Simulation summary

Formula & Symmetry & Case & Method & Remark & Result & experimental value \\
\hline
Sc-Ti-Ta-Ga compound ScTi$_4$TaGa$_8$ & C2/m, monoclinic & uniaxial strain ∥ [001]: -3%, transverse dimensions constant & LDA & - & N(E) within ~0.4 eV of E$_F$ 0.662 states/eV per atom & - \\
Ti$_2$NiSi$_3$ (titanium nickel silicide) & C222, orthorhombic & - & GGA-PBEsol & doubtful: it includes the strain energy of another functional's geometry & enthalpy of formation -0.5 eV per atom & - \\
Fe-Co-Pt-Rh compound FeCoPtRh & Pmmm, orthorhombic & - & BLYP & - & magnetic moment per atom 1.3 μB/atom & - \\
aluminum oxide (Al$_2$O$_3$) & R$\bar{3}$, rhombohedral & - & GGA-PBEsol & - & aggregate shear-wave velocity V$_S$ 5.900 km/s; Debye temperature from elastic constants 934.3 K & Al2O3 (sapphire, R-3c): transverse speed of sound 6.42 km/s, Debye temperature 980 K (single crystal, approximate value) \\
rock-salt sodium bromide & - & under 1.5 GPa & RPBE & - & harmonic mean of the directional hole effective masses 1.113 mₑ & - \\
orthorhombic GeS & Pnma & +2% biaxial strain in the (100) plane & PBE0@PBE & - & computed E$_{gap}$ 2.6 eV & unstrained GeS (orthorhombic, Pnma): band gap 1.8 eV \\
YScN2 & P4/mmm & - & GGA-PBEsol & - & lattice parameter a 3.315 Å; c lattice constant 4.674 Å; ρ 5.232 g cm⁻³; ⟨d$_{NN}$⟩ 2.337 Å; distance from nitrogen to the closest atom in its first coordination shell 2.337 Å; longest N–neighbour distance in the first coordination sphere 2.344 Å & - \\
TaSiC2 & P3m1 & +2.4% biaxial strain in the (0001) plane & GGA-PBEsol & - & lattice strain perpendicular to the (0001) planes -1.319 % & - \\
ordered Hf$_{0.5}$Ti$_{0.5}$Mo & P2/m, monoclinic & under 4.5 GPa & BLYP & - & average volume per atom 17 Å³/atom & - \\
rhombohedral silver bismuth selenide & R$\bar{3}$m, rhombohedral & +1.5% uniaxial deformation along [0001] & SCAN & - & computed direct band gap 1.068 eV & - \\
Na$_2$Al$_2$SSe$_3$ & P3m1, trigonal & - & PBE+D3(BJ) & - & computed E$_{gap}$ 0.0 eV & - \\
BN & P63/mmc & -0.5% biaxial strain in the (0001) plane & HSE06@PBE & - & computed E$_{gap}$ 4.9 eV & unstrained BN (hexagonal, P63/mmc): band gap 6.4 eV (approximate) \\
LaYSc$_2$O$_6$ (lanthanum yttrium scandium oxide) & P$\bar{3}$m1, trigonal & - & GGA-PBEsol & doubtful & harmonic mean of the directional hole effective masses 1.605 mₑ & - \\
ZnHfP$_2$ (zinc hafnium phosphide) & R3m, rhombohedral & under 1 GPa & GGA-PBEsol & - & average volume per atom 22 Å³/atom & - \\
lanthanum yttrium oxide (LaYO$_3$) & P3m1, trigonal & uniaxial strain ∥ [1$\bar{1}$00]: -2.25%, transverse dimensions constant & GGA-PBE & doubtful & harmonic mean of the directional hole effective masses 1.147 mₑ & - \\
GeAl$_2$Te$_4$ & R$\bar{3}$m, rhombohedral & - & rev-vdW-DF2 & - & enthalpy of formation -0.1 eV per atom & - \\